| Crystal | Symmetry | measured | Functional | Shear elastic modulus [GPa] | E [GPa] |
|---|---|---|---|---|---|
| Bi<sub>5</sub>Se<sub>5</sub>S<sub>2</sub> | C2/m | - | r²SCAN+rVV10 | 15 | 40 |
| CrSbO4 | Cmmm | - | r²SCAN+U | 119 | 303 |
| titanium chromium boride Ti<sub>2</sub>CrB<sub>2</sub> | P4/mbm | - | r2SCAN meta-GGA | 180 | 420 |
| sillimanite (Al2SiO5) | Pnma | shear modulus 92.86 GPa (sillimanite, single crystal, isotropic average), Young's modulus 236 GPa (sillimanite, single crystal, isotropic average) | r2SCAN meta-GGA | 94 | 239 |
| scandium indium oxide Sc<sub>4</sub>In<sub>2</sub>O<sub>9</sub> | P-3c1 | - | r2SCAN meta-GGA | 81 | 213 |
| kermesite (Sb<sub>2</sub>OS<sub>2</sub>) | - | - | r²SCAN+D4 | 19 | 44 |
| Sc<sub>5</sub>CN<sub>4</sub> | I4/m | - | r2SCAN meta-GGA | 139 | 338 |
| Zr-Cu-Ga compound Zr<sub>2</sub>CuGa<sub>3</sub> | Cm | - | r2SCAN meta-GGA | 76 | 190 |
| sodium magnesium phosphide NaMgP | P4/nmm | - | r²SCAN+rVV10 | 26 | 64 |
| As<sub>3</sub>Se<sub>2</sub> | R-3m | - | r²SCAN+rVV10 | 17 | 45 |
| cubic PbZrO<sub>3</sub> | Pm-3m | - | r2SCAN meta-GGA | 85 | 219 |
| uranium tungsten carbide UWC<sub>2</sub> | Pnma | - | r²SCAN+rVV10 | 159 | 398 |